Calculated properties

crystal & functional & Ni-I distance (new bond, first product) [Å] & Ni-I Mayer BO (bond formed, product 1) & Hirshfeld charge of Ni in the first product [e] & Si-C distance (new bond, second product) [Å] & MBO of the newly formed Si–C bond in product 2 & partial atomic charge of silicon in the second product (Hirshfeld method) [e] \\
\hline
gas-phase ligand exchange Ni(CH2CHCH2)Cp + SiH2I2 → NiCpI + SiH2ICH2CHCH2 & ωB97X-D3(BJ) & 2.40 & 1.12 & 0.20 & 1.87 & 1.06 & 0.29 \\